First-principles data

HSE06 run on (110) tetragonal HfPdCu surface (I4mm, No. 107), 14.3 Å thick film finished: calculated VBM–CBM gap = 0.00 eV